Computed values

a-Ga₂O₃, one Ar atom, at one cell's bottleneck, in a ring of 5 Ga and 5 O atoms, centred 1.67 Å from the nearest atom of the undisturbed glass, closest contact Ar to O 2.36 Å, at the transition state by r2SCAN+rVV10 (remark: a learned potential made the glass; bonds of the glass change; a lower path may be missing; the top is approximate, as no saddle converged) => Bader charge of Ar -0.04 e, largest displacement of an atom of the glass 1.23 Å, strain energy of the glass 2.37 eV, strain energy that stays once the gas is removed 0.82 eV
amorphous ZrSiO4, one Ar atom, at one cell's bottleneck, in a ring of 5 Zr, 4 Si and 9 O atoms, centred 1.83 Å from the nearest atom of the undisturbed glass, closest contact Ar to O 2.57 Å, at the transition state by r2SCAN+rVV10 (remark: a learned potential made the glass; bonds of the glass change) => Bader charge of Ar -0.01 e, largest displacement of an atom of the glass 1.34 Å, strain energy of the glass 1.00 eV
amorphous Si₄₄O₆₆ cell representing SiOₓ at x = 1.5, one Ar atom, at one cell's bottleneck, in a ring of 7 Si and 5 O atoms, centred 1.96 Å from the nearest atom of the undisturbed glass, closest contact Ar to O 2.54 Å, at the transition state by r2SCAN+rVV10 (remark: the glass is a bond-switching model) => Bader charge of Ar -0.02 e, largest displacement of an atom of the glass 0.64 Å, strain energy of the glass 0.79 eV